First-principles data

With HSE06, we obtain for N on O's site in hexagonal La2O3 (P-3m1) (net spin 0 μB at charge +7 and 1 μB at charge +6, in a metastable form at charge +7) (remark: it has rearranged away from the named sites; one charge is never the lowest (negative U); an unsure charge correction; one charge would lose its carrier to a band; the host itself traps this carrier about as well) an ε(+6/+7) − Ev of -0.05 eV and an Ec − ε(+6/+7) of 5.29 eV.